First-principles data

Calculations on a (100)-oriented BaIr₂Sn₂ surface (P4/nmm, no. 129) (6.8 Å film) with r²SCAN+D3(BJ)-ATM yield an electron work function of 3.50 eV.
Calculations on a (110)-oriented Ca₃Mg₂Ag surface (P4/mmm, no. 123) (5.2 Å film) with r²SCAN+D3(BJ) yield an electron work function of 2.78 eV.
With HISS, we obtain for a two-dimensional (2D) nanosheet of ZrSnTe₄ (P2/m, no. 10) (1 layer) an electron work function of 5.68 eV.
Calculations on a (100)-oriented SrAg₂Zn₂ surface (P4/nmm, no. 129) (8.9 Å film) with PBEsol yield an electron work function of 3.53 eV.
Calculations on a (112̄0)-oriented Zr₂Ni₃Sn₂ surface (R3m, no. 160) (10.9 Å film) with HSE06 yield an electron work function of 4.08 eV.
With PBEsol, we obtain for a (110)-oriented slab of Zr₂AsN (about 8 Å thick ({100} on the underlying cubic axes), with C for the outermost As) an electron work function of 3.00 eV.
Calculations on the (100) surface of Ni4Cu3Al (I4/mmm) (5.4 Å film) with HSE12s yield an electron work function of 4.65 eV.
Calculations on Zn substituting for Ga in a sheet of RhGaSe3 (1 in 4) with r2SCAN (remark: doubtful) yield an electron work function of 5.77 eV.
Calculations on a (110)-oriented TaIrZn₂ surface (F4̄3m, no. 216) (13.1 Å film) with rVV10 (remark: doubtful: the cells may differ in a second way, such as a distortion that only some of them made, so their differences needn't come from the stated change) yield an electron work function of 4.90 eV.
With PBEsol, we obtain for a (110)-oriented CaScSe₂ surface (P4/mmm, no. 123) (8.4 Å film) (remark: doubtful) an electron work function of 2.72 eV.
Calculations on the (100) surface of Fe4Pt4Ni (I4/mmm) (16.1 Å film) with PBEsol yield an electron work function of 4.94 eV.
With PBEsol, we obtain for the (100) surface of CaPd2GaGe (P4/nmm) (8.3 Å film) an electron work function of 3.86 eV.
Calculations on the (100) surface of CaRuBN (P4/nmm) (5.4 Å film) with PBEsol yield an electron work function of 3.91 eV.
With rVV10, we obtain for a two-dimensional (2D) nanosheet of Fe₂Ga₂S₅ (P3̄m1, no. 164) (2 layers) (remark: not the ground state) an electron work function of 4.54 eV.
Calculations on a (110)-oriented TiCo₃Al₂ surface (P4/mmm, no. 123) (4.1 Å film) with r2SCAN (remark: doubtful) yield an electron work function of 4.50 eV.
With r2SCAN, we obtain for a (111)-oriented slab of La₆In₂N (about 12 Å thick (on the ordered crystal's own axes), with Fe for the outermost In) an electron work function of 3.24 eV.
Calculations on a (100)-oriented slab of HfZrZn₄ (about 8 Å thick ({11-20} on the underlying hexagonal axes)) with PBEsol yield an electron work function of 4.48 eV.
Calculations on a (010)-oriented Ni₂AuAgSn₄ surface (C2/m, no. 12) (6.1 Å film) with r²SCAN+rVV10 yield an electron work function of 4.38 eV.
With HSE06, we obtain for a (112̄0)-oriented CaYRh₄Sn₂ surface (P6̄m2, no. 187) (6.7 Å film) an electron work function of 3.76 eV.
Calculations on a (100)-oriented ScPtIn₂ surface (I4/mmm, no. 139) (6.7 Å film) with HSE06 yield an electron work function of 4.10 eV.
Calculations on a (112̄0)-oriented InAu₂Sb surface (P6̄m2, no. 187) (6.5 Å film) with MS-B86bl yield an electron work function of 4.46 eV.
Calculations on the (100) surface of IrRh (Pmmn) (12.1 Å film) with HSE06 yield an electron work function of 4.53 eV.
Calculations on a (110)-oriented Y₄CN surface (Imma, no. 74) (10.0 Å film) with TM yield an electron work function of 2.77 eV.
Calculations on a (110)-oriented Zr₂AuAg surface (P4mm, no. 99) (4.9 Å film) with HSE06 yield an electron work function of 4.03 eV.
Calculations on a (101)-oriented Hf₂Au₂In surface (P4₂/mnm, no. 136) (10.2 Å film) with r²SCAN+rVV10+SOC yield an electron work function of 4.06 eV.
With PBEsol, we obtain for a (110)-oriented Ag₄SnSb surface (P4/mmm, no. 123) (5.2 Å film) an electron work function of 4.50 eV.
Calculations on the (10-10) surface of Ru2Rh (P-3m1) (9.3 Å film) with PBEsol yield an electron work function of 4.98 eV.
Calculations on a (110)-oriented Rh₈Pd surface (I4/mmm, no. 139) (11.4 Å film) with r²SCAN+rVV10 yield an electron work function of 5.21 eV.
With HSE12s, we obtain for a (010)-oriented slab of CaIr₂B₂ (about 9 Å thick, with Mg for the outermost Ca) an electron work function of 5.04 eV.
In the lab, Ag (Fm-3m) shows a work function of 4.6 eV. Calculations on a (112̄0)-oriented 4H-Ag surface (P6₃/mmc, no. 194) (4.3 Å film) with LDA yield an electron work function of 4.71 eV.
Calculations on a (110)-oriented CrAl surface (Imma, no. 74) (6.1 Å film) with PBEsol+SOC (remark: doubtful) yield an electron work function of 4.23 eV.
Calculations on a (0001)-oriented TiAl surface (R3̄m, no. 166) (9.1 Å film) with LDA yield an electron work function of 4.54 eV.